| crystal | system | theory | remark | result |
|---|---|---|---|---|
| amorphous InGaZnO₄ quenched at 3 K/ps | O atom (bonded to 1 In, 1 Ga and 2 Zn; 2.78 Å from the defect) at an O vacancy (charge +2; the missing O was bonded to 2 Ga and 1 Zn; nearest metals Ga at 1.9 Å, Ga at 2.0 Å, Zn at 2.7 Å, Zn at 2.8 Å and Zn at 3.2 Å) | LAK on r2SCAN geometries | such values missed their lab check; a learned potential made the glass; the sign means little, as η is near 1 | ¹⁷O C_Q -2.62 MHz |
| amorphous In-Ga-Zn oxide (In:Ga:Zn = 10:1:1) | O atom (bonded to 3 In and 1 Zn; 3.79 Å from the defect) at an O vacancy (charge +2; the missing O was bonded to 2 In and 1 Zn; nearest metals In at 2.1 Å, Zn at 2.2 Å, In at 2.6 Å, In at 3.3 Å and In at 3.4 Å) | r2SCAN meta-GGA | such values missed their lab check; a learned potential made the glass | ¹⁷O C_Q 2.38 MHz; quadrupolar asymmetry 0.13 |